Computed values

A Zn atom (bonded to 4 O; 2.80 Å from the defect) at interstitial H (charge -1; as a hydroxyl; nearest metals Zn at 2.3 Å, Zn at 2.4 Å, Zn at 2.8 Å, Zn at 2.8 Å and In at 2.8 Å) in amorphous phase of In-Ga-Zn-O with 5:1:6 cation stoichiometry was studied in r2SCAN meta-GGA (remark: not checked against measurements; a learned potential made the glass; it may ionize in a larger cell; metals trap two of the electrons, and in HSE06 such forms are almost never as stable as charge +1; includes a lasting rearrangement of the glass; without the cell's charged background, about 0.2 eV higher per unit of positive charge; with the core hole its sign may differ), where its ΔEB(Zn 1s, initial state) with respect to the pristine-film Zn average equals -0.01 eV and its ΔEB(Zn 1s, initial state) with respect to the same site in the defect-free cell equals 0.03 eV.
A C atom (in C9H24HfN3; bonded to 3 H and C; one of 3 alike) of the adsorbed product of the step Hf(NEtMe)4 → Hf(NEtMe)3* + NEtMe* on unfunctionalized (10-10) face of ZnO in the wurtzite structure (adsorbate coverage of 0.75 per nm²) was studied in HSE06 ΔSCF on r2SCAN+rVV10 geometries (remark: its lab check passed, but had no case like this; the product may have lower forms), where its EB(C 1s) (adsorbate-free surface E_vac = 0, calibrated to one experimental line) equals 290.10 eV.